| Crystal | Symmetry | Theory | Result |
|---|---|---|---|
| Cu2Sr5O8 | #139 | r2SCAN+U | volume 14.2 Å³/atom |
| Zn3Rb2S4 | #72 | QSGW with the vertex | band gap by QSGW with the vertex 4.84 eV; least direct gap by QSGW with the vertex 4.84 eV |